compound; symmetry; functional; formation energy [eV per atom]
PbAlMn2; No. 107; DFT-PBEsol; 0.15